Computed values

[r2SCAN meta-GGA] Ca2Ir5InB2 [P4/mbm]: first-neighbor distance r(Ir–B) = 2.19 Å, first-neighbor distance r(Ir–In) = 2.80 Å, first-neighbor distance r(Ca–B) = 2.82 Å
[r2SCAN+rVV10] NiPdSe4 [P2/m]: first-neighbor distance r(Ni–Se) = 2.39 Å, first-neighbor distance r(Pd–Se) = 2.51 Å